| crystal | theory | interface energy E_int [J m⁻²] |
|---|---|---|
| Pt3Sn on β-Ga2O3(001) | r²SCAN | 0.78 |
| RhSi/Ge(110) | r²SCAN | 0.93 |